Calculated properties

With r2SCAN, we obtain for Zr segregated at the Σ5 (310)[001] symmetric tilt grain boundary in fcc Rh (one solute atom per 0.91 nm²) (remark: this method missed its lab check) an E_seg,min (from a bulk Rh substitutional site, negative if bound) of -0.88 eV.